Ba<sub>4</sub>NpO<sub>12</sub>Zr<sub>3</sub> in Im-3m
functional: r2SCAN+U
magnitude of the Zr quadrupole coupling constant: 23.2 MHz
frequency of the uppermost Zr NQR line: 6.95 MHz

CaMg14Hf in P4/mmm
functional: DFT (r2SCAN)
magnitude of the Hf quadrupole coupling constant: 281 MHz
frequency of the uppermost Hf NQR line: 60.2 MHz

Gd2Ge2O7 in C2/m
functional: DFT (r2SCAN)
magnitude of the Ge quadrupole coupling constant: 29.4 MHz
frequency of the uppermost Ge NQR line: 4.89 MHz

BeCaO<sub>6</sub>Si<sub>2</sub> in C2/c
functional: DFT (r2SCAN)
magnitude of the Be quadrupole coupling constant: 0.327 MHz
frequency of the uppermost Be NQR line: 0.164 MHz
V<sub>zz</sub>(Si): -2.85 ×10²¹ V/m²
(V<sub>xx</sub> − V<sub>yy</sub>)/V<sub>zz</sub> at the Si site: 0.57

CsRb2PuCl5 in Immm
functional: r2SCAN+U
magnitude of the Rb quadrupole coupling constant: 9.96 MHz
frequency of the uppermost Rb NQR line: 5.01 MHz

As<sub>4</sub>GaSiZn<sub>2</sub> in I-42m
functional: DFT (r2SCAN)
magnitude of the Ga quadrupole coupling constant: 1.66 MHz
frequency of the uppermost Ga NQR line: 0.831 MHz
V<sub>zz</sub>(Si): -0.18 ×10²¹ V/m²
(V<sub>xx</sub> − V<sub>yy</sub>)/V<sub>zz</sub> at the Si site: 0.00
V<sub>zz</sub>(As): 8.89 ×10²¹ V/m²
(V<sub>xx</sub> − V<sub>yy</sub>)/V<sub>zz</sub> at the As site: 0.02

ordered RhTeI<sub>0.5</sub>Br<sub>0.5</sub> in Cm
functional: r2SCAN+rVV10
magnitude of the Br quadrupole coupling constant: 66.2 MHz
frequency of the uppermost Br NQR line: 33.6 MHz

AlGaS<sub>4</sub>Zn in I-4
functional: DFT (r2SCAN)
magnitude of the Ga quadrupole coupling constant: 2.66 MHz
frequency of the uppermost Ga NQR line: 1.33 MHz
V<sub>zz</sub>(Al): 0.037 ×10²¹ V/m²
(V<sub>xx</sub> − V<sub>yy</sub>)/V<sub>zz</sub> at the Al site: 0.00
magnitude of the Al quadrupole coupling constant: 0.129 MHz
frequency of the uppermost Al NQR line: 0.039 MHz

GeI<sub>8</sub>Mg<sub>3</sub> in R-3m
functional: r2SCAN+rVV10
magnitude of the Ge quadrupole coupling constant: 0.183 MHz
frequency of the uppermost Ge NQR line: 0.030 MHz

O<sub>7</sub>Si<sub>2</sub>SrTi in Cmcm
functional: DFT (r2SCAN)
magnitude of the Ti quadrupole coupling constant: 8.23 MHz
frequency of the uppermost Ti NQR line: 1.74 MHz
V<sub>zz</sub>(Si): 2.35 ×10²¹ V/m²
(V<sub>xx</sub> − V<sub>yy</sub>)/V<sub>zz</sub> at the Si site: 0.83

CoO<sub>6</sub>PtSb in P4<sub>2</sub>nm
functional: r2SCAN+U
magnitude of the Sb quadrupole coupling constant: 76.0 MHz
frequency of the uppermost Sb NQR line: 21.3 MHz

HfVP in Pnma
functional: DFT (r2SCAN)
magnitude of the V quadrupole coupling constant: 3.69 MHz
frequency of the uppermost V NQR line: 0.790 MHz
V<sub>zz</sub>(P): -1.32 ×10²¹ V/m²
(V<sub>xx</sub> − V<sub>yy</sub>)/V<sub>zz</sub> at the P site: 0.93

Ca2Al2SnSi6O18(OH)2·2H2O in P21/c
functional: DFT (r2SCAN)
magnitude of the Al quadrupole coupling constant: 3.22 MHz
frequency of the uppermost Al NQR line: 0.910 MHz
V<sub>zz</sub>(Sn): -6.64 ×10²¹ V/m²
(V<sub>xx</sub> − V<sub>yy</sub>)/V<sub>zz</sub> at the Sn site: 0.74

Li3LaTe3 in R-3
functional: r2SCAN+rVV10
magnitude of the La quadrupole coupling constant: 4.82 MHz
frequency of the uppermost La NQR line: 1.03 MHz
V<sub>zz</sub>(Te): 3.67 ×10²¹ V/m²
(V<sub>xx</sub> − V<sub>yy</sub>)/V<sub>zz</sub> at the Te site: 0.36

CaGe<sub>2</sub>IrSi in I4mm
functional: DFT (r2SCAN)
magnitude of the Ge quadrupole coupling constant: 72.3 MHz
frequency of the uppermost Ge NQR line: 12.0 MHz
V<sub>zz</sub>(Si): -4.80 ×10²¹ V/m²
(V<sub>xx</sub> − V<sub>yy</sub>)/V<sub>zz</sub> at the Si site: 0.00

CaIn<sub>2</sub>Mg in P4/mmm
functional: DFT (r2SCAN)
magnitude of the Mg quadrupole coupling constant: 1.25 MHz
frequency of the uppermost Mg NQR line: 0.375 MHz
V<sub>zz</sub>(In): -6.58 ×10²¹ V/m²
(V<sub>xx</sub> − V<sub>yy</sub>)/V<sub>zz</sub> at the In site: 0.87
magnitude of the In quadrupole coupling constant: 123 MHz
frequency of the uppermost In NQR line: 19.2 MHz

ZrTiIr in Pnma
functional: DFT (r2SCAN)
magnitude of the Ti quadrupole coupling constant: 14.5 MHz
frequency of the uppermost Ti NQR line: 2.95 MHz

CsGaS<sub>2</sub>-mC16 in C2/c
functional: r2SCAN+rVV10
magnitude of the Ga quadrupole coupling constant: 6.32 MHz
frequency of the uppermost Ga NQR line: 3.17 MHz
V<sub>zz</sub>(S): -9.76 ×10²¹ V/m²
(V<sub>xx</sub> − V<sub>yy</sub>)/V<sub>zz</sub> at the S site: 0.39
magnitude of the S quadrupole coupling constant: 16.4 MHz
frequency of the uppermost S NQR line: 8.39 MHz

AlGaNiRh in Pmmm
functional: DFT (r2SCAN)
magnitude of the Al quadrupole coupling constant: 3.77 MHz
frequency of the uppermost Al NQR line: 1.03 MHz

Nb2Mn3Pt in R-3m
functional: DFT (r2SCAN)
magnitude of the Mn quadrupole coupling constant: 20.4 MHz
frequency of the uppermost Mn NQR line: 6.07 MHz

Ge<sub>2</sub>ScZn in I4/mmm
functional: DFT (r2SCAN)
magnitude of the Zn quadrupole coupling constant: 0.313 MHz
frequency of the uppermost Zn NQR line: 0.094 MHz

GaN<sub>2</sub>Zr<sub>3</sub> in P6<sub>3</sub>/mmc
functional: DFT (r2SCAN)
magnitude of the N quadrupole coupling constant: 0.149 MHz
frequency of the uppermost N NQR line: 0.112 MHz

Nb<sub>2</sub>PZr in Cmcm
functional: DFT (r2SCAN)
magnitude of the Nb quadrupole coupling constant: 33.2 MHz
frequency of the uppermost Nb NQR line: 5.12 MHz
V<sub>zz</sub>(P): 1.17 ×10²¹ V/m²
(V<sub>xx</sub> − V<sub>yy</sub>)/V<sub>zz</sub> at the P site: 0.04

B<sub>2</sub>EuGeO<sub>6</sub> in R-3
functional: DFT (r2SCAN)
magnitude of the Ge quadrupole coupling constant: 3.47 MHz
frequency of the uppermost Ge NQR line: 0.578 MHz
V<sub>zz</sub>(B): 2.74 ×10²¹ V/m²
(V<sub>xx</sub> − V<sub>yy</sub>)/V<sub>zz</sub> at the B site: 0.00
magnitude of the B quadrupole coupling constant: 2.69 MHz
frequency of the uppermost B NQR line: 1.35 MHz